AlB$_2$N$_3$ [R32, #155], pressure: 2 GPa | rVV10 | relative volume change: -5.423 %
lanthanum iron aluminum oxide La$_3$FeAl$_2$O$_9$ [P4/mmm, #123], pressure: 4 GPa | DFT-PBEsol | relative volume change: -1.833 %